formula & space group & system & theory & remark & result \\
\hline
TiCl4 adsorbate on the Si/Ti-terminated Ti5Si3(0001) facet & - & - & RPBE//rev-vdW-DF2 & the same calculation in rev-vdW-DF2 missed its lab check on binding energies; the program warned about an electronic state & harmonic free energy of adsorption at 10 Pa (200 °C) -0.06 eV; harmonic free energy of adsorption at 10 Pa (300 °C) 0.20 eV; harmonic free energy of adsorption at 10 Pa (400 °C) 0.46 eV \\
α-gallium(III) oxide & - & Cu substituting for Ga, uncharged, 2 unpaired e⁻ & DFT-PBEsol & - & on-site force constant of Cu (softest direction) 15.3 eV/Å²; on-site force constant of Cu (intermediate direction) 17.5 eV/Å²; on-site force constant of Cu (stiffest direction) 17.5 eV/Å² \\
zinc-blende gallium(III) phosphide & F-43m, no. 216 & As substituting for Ga, overall spin moment 0 μB when the defect charge is 0, 1 μB when it is -1 & DD-r²SCAN & such values missed their lab check & vertical photoionization energy (electron release from charge -1) 0.90 eV; vertical emission energy if radiative (hole capture at charge -1) 1.46 eV \\
reaction SiH2Cl2* → SiHCl2* + H* on Ru/Si-terminated CsCl-type RuSi(110) with 16.5 Ru per nm² preadsorbed & - & surface cell area 0.97 nm² & optB88-vdW//rev-vdW-DF2 & the same calculation in rev-vdW-DF2 missed its lab check on clean surfaces' barriers; the surface itself rearranges; the program warned about an electronic state; an adsorbed state may be short-lived; no saddle was found on the path; further bonds break past the saddle & energy of the proposed path's top above the separately adsorbed products 2.04 eV \\
rutile SnO2 & P42/mnm & vacancy on O's site, neutral & PBEsol (partly with r²SCAN force constants) + T-matrix & not checked against measurements; a lower structure may have been missed; this charge state may not be the stable one & lowest resonant phonon-scattering frequency (sharp or broad, from the scattering phase shifts) 1.8 THz \\
a-GeS2 & - & one CO molecule, single-cell bottleneck, center-to-nearest-atom distance 2.85 Å in the pristine glass, closest approach 3.21 Å between C and S, evaluated at the transition state & r²SCAN+rVV10 & a learned potential made the glass; the barrier is only a lower bound for its path & Bader charge of the molecule -0.04 e; bond length in the molecule 1.137 Å; largest displacement of an atom of the glass 1.68 Å; strain energy of the glass 0.94 eV \\
H3PO4-induced Si–O bond scission in Si(CH3)F2–OSiH3 (low-k OSG cluster model) in water & - & 3 extra explicit H2O, [etchant] = 1 M, associative pathway & LC-ωPBE-D3(BJ)/SMD//B3LYP-D4 & this method missed its lab check & Gibbs energy of the reactant complex relative to the separated reactants (25 °C) 31.2 kJ/mol; Gibbs energy of the first transition state relative to the separated reactants (Si-O forms, 25 °C) 55.4 kJ/mol; Gibbs energy of the first intermediate relative to the separated reactants (adduct, 25 °C) 48.7 kJ/mol; Gibbs energy of the second transition state relative to the separated reactants (H transfer, 25 °C) 64.8 kJ/mol; Gibbs energy of the second intermediate relative to the separated reactants (adduct, 25 °C) 61.1 kJ/mol; Gibbs energy of the product complex relative to the separated reactants (25 °C) 36.2 kJ/mol \\
N2(ads) on CO-precovered Ir(111) with a CO areal density of 7.8 × 10^14 cm⁻² & - & surface cell area 1.03 nm² & rev-vdW-DF2 & - & shortest bond from adsorbate N to surface Ir 1.95 Å; N-N bond length within the adsorbate 1.12 Å \\
clean InAs(110) surface & - & reaction Zn(CH3)2(g) → ZnCH3* + CH3* (dissociative adsorption; ZnCH3 goes to the As atom and CH3 to the In atom) at two bonded surface atoms (bare In and bare As), 1.57 nm² surface cell & RPBE//r²SCAN+rVV10 & r2SCAN+rVV10 missed its lab check on barriers & activation barrier (from the adsorbed state) 0.14 eV; transition-state energy (relative to the separated reactants) 0.48 eV; reverse barrier 0.62 eV; overall barrier (largest rise from any state to a later one) 0.48 eV \\
alpha-aluminum oxide & - & Ag interstitial, overall spin moment 1 μB when the defect charge is +2, 0 μB when it is +1 & DD-r²SCAN & the same atoms are lower as another defect; such values missed their lab check & relaxation energy (charge +2, from the geometry of charge +1) 1.35 eV; Huang Rhys factor (charge +2, from the geometry of charge +1) 18; effective phonon energy (charge +2, along the +2/+1 configuration coordinate) 66 meV; relaxation energy (charge +1, from the geometry of charge +2) 1.47 eV; Huang Rhys factor (charge +1, from the geometry of charge +2) 20; effective phonon energy (charge +1, along the +2/+1 configuration coordinate) 67 meV \\
lone Re ad-atom directly on RuAl(110), with no layer in between & - & - & RPBE & the same calculation in r2SCAN+rVV10 missed its lab check on metal adatoms & adsorption energy from the free atom (negative if bound) -4.866 eV \\
NbSi2 (niobium disilicide) & P6_222, no. 180 & W substituting for Nb & DFT-r2SCAN & not checked against measurements & solution energy (against bulk W and bulk Nb) 0.89 eV \\
zircon (ZrSiO4) & - & Re substituting for Zr & r²SCAN with HSE06 band edges & - & zero phonon line (electron capture at charge +1) 3.29 eV; relaxation energy (electron capture at charge +1) 1.56 eV; mean phonon energy (electron capture at charge +1) 64 meV; lower bound on the Huang Rhys factor (electron capture at charge +1) 24.3; classical barrier to nonradiative capture (electron capture at charge +1) 0.48 eV; emission width at 300 K (electron capture at charge +1) 0.81 eV \\
CH3CCH* → CH3C* + CH* on Co/Si-terminated CoSi2(110) & - & - & harmonic transition-state theory on RPBE//rev-vdW-DF2 & - & log10 of the forward rate constant in s⁻¹ (200 °C) -5.5; log10 of the forward rate constant in s⁻¹ (300 °C) -2.2; log10 of the forward rate constant in s⁻¹ (400 °C) 0.1; log10 of the backward rate constant in s⁻¹ (300 °C, per site at unit coverages) -0.7; log10 of the reaction probability per collision from the gas (300 °C) -5.9 \\
A-lanthana & - & F substituting for O complexed with the O vacancy, charge -3, spin 1, on the O site with 6 La at a mean 2.73 Å and the O site with 4 La at a mean 2.39 Å, about C1 symmetry, nucleus: O with 4 La at 2.30 to 2.46 Å, 2.43 Å from the atom with the most spin & DFT-HSE06 & the ground state is unsure & principal ¹⁷O hyperfine value (smallest in size) 1.34 MHz; principal ¹⁷O hyperfine value (middle in size) -1.69 MHz; principal ¹⁷O hyperfine value (largest in size) -4.43 MHz; core-polarization part of the isotropic ¹⁷O hyperfine coupling 2.05 MHz \\
interstitial O near the interface of amorphous Al2O3 on amorphous InGa3Zn2O8 & - & 3.6 Å into the amorphous Al2O3 from interface 1, bonded to 1 Al + 1 O at charge +1, bonded to 4 Al at charge -2 & HISS & one site in one model; the same calculation in HSE06 missed its lab check & effective correlation energy U (charge 0) 1.34 eV; effective correlation energy U (charge -1) -0.26 eV \\
pre-reaction complex of the gas-phase ligand exchange IrCl(CO)3 + Al(C2H5)3 → Ir(C2H5)(CO)3 + Al(C2H5)2Cl & - & singlet spin state & ωB97X-D3(BJ) & - & Al-Cl distance (bond that the reaction forms) 2.48 Å; Al-Cl Mayer bond order (bond that the reaction forms) 0.40 \\
adsorbate-free W(110) & - & O atom (in C5H7O2; bonded to C, and to 3 W of the surface) of the adsorbed product of the step Cu(acac)2 → Cu(acac)* + acac*, at a coverage of 0.88/nm² & RPBE ΔSCF on r²SCAN+rVV10 geometries & not checked against measurements; the product may have lower forms & core-level O 1s binding-energy shift (relative to O bonded to 2 H in gaseous H2O, after adding the adsorbate-free surface's work function) -3.05 eV \\
aqueous-phase reaction of F⁻/NH4⁺ with the low-k OSG model cluster Si(OSiH3)2(OH)–CH3 that breaks the Si–C bond & - & associative route in 1 M pre-associated etchant with 3 extra explicit solvent waters, an alternative to the lowest-lying route located & ωB97M-V/SMD//B3LYP-D4 & this method missed its lab check & Gibbs energy barrier at 25 °C (largest rise from the reactants or any minimum reached first) 176.8 kJ/mol \\
amorphous oxide of Ga and Zn in the atomic ratio 1:5 & - & O atom (bonded to 1 Ga and 3 Zn; 3.73 Å from the defect) at an O vacancy with one H 2.6 Å away (charge -1; as H on metal; the missing O was bonded to 1 Ga and 2 Zn; the metals nearest to the vacant site are Zn at 1.4 Å, Zn at 1.5 Å, Zn at 1.8 Å, Ga at 2.5 Å and Zn at 2.9 Å) & HSE06 on r²SCAN geometries & such values missed their lab check; a learned potential made the glass; it may ionize in a larger cell; metals trap two of the electrons, and in HSE06 such forms are almost never as stable as charge +1 & quadrupole coupling C_Q of ¹⁷O 3.13 MHz \\
β-Si3N4 (0001) surface with NH2 and NH densities of 6.0 and 6.0 nm⁻², respectively & - & reaction N-H* + Cu(hfac)2 → N-Cu(hfac)* + Hhfac (first ligand exchange), 1.50 nm² surface cell & r²SCAN+rVV10 & - & Bader charge of the reacting H atom at the transition state 0.63 e; Bader charge of the reacting Cu atom at the transition state 1.11 e \\
amorphous oxide of Ga and Zn in the atomic ratio 1:1 & - & O atom (bonded to 2 Ga and 1 Zn; 3.15 Å from the defect) at an O vacancy (charge +2; the missing O was bonded to 3 Ga; nearest metals Ga at 1.8 Å, Ga at 1.8 Å, Ga at 2.3 Å, Zn at 3.3 Å and Zn at 3.4 Å) & DFT-r2SCAN & such values missed their lab check; a learned potential made the glass; includes a lasting rearrangement of the glass; the sign means little, as η is near 1 & quadrupole coupling C_Q of ¹⁷O 5.39 MHz; field-gradient asymmetry η 0.94 \\
antipolar orthorhombic (Pbca) Hf0.5Zr0.5O2 with Y on 12.5% of the cation sites and W on 6.25% of the cation sites & - & stress-free, one quasi-random Hf13Zr13Y4W2O64 cell & HSE06 on r²SCAN+rVV10 geometries & not checked against measurements & energy relative to the polar Pca21 phase 1.2 meV per formula unit \\
N diffusion in Ru toward the stepped (10-15) surface & - & 10 N adatoms per cell (9.9 nm⁻²), the most weakly bound one resurfacing from its preferred site at most 2.15 Å deep to its preferred surface site while the rest remain adsorbed & rev-vdW-DF2 & not checked against measurements; rough, as the saddle is mainly a motion of other atoms; the saddle leads to a state with another adatom moved & zero-point correction to the barrier -0.04 eV; rate prefactor (300 °C) 9.8e+12 s⁻¹ \\